{"formula": "cubic LaB₆", "sg": "Pm-3m", "case": "temperature: 3200", "xc": "PET-MAD", "mean linear thermal expansion coefficient from 300 to 3200 K by molecular dynamics with a universal interatomic potential [ppm/K]": 9.3, "α_max − α_min among the a, b and c axes (300 K to 3200 K, uMLIP-MD) [ppm/K]": 0.0}